| Formula | System | Theory | Entropy minus the summed entropies of the isolated reactants, all at 1 bar and 298 K [J/(mol K)] | Hirshfeld group charge Q of the atoms originating from the first reactant [e] |
|---|---|---|---|---|
| reactant complex of the gas-phase reaction HN(CH3)2 + Si(OCH3)(OSiH3)3 → CH3OH + Si(OSiH3)3(N(CH3)2) | singlet; second reactant: a molecular model of a methoxy group; surface modeled: silica | ωB97X-D3(BJ) | -190.6 | 0.10 |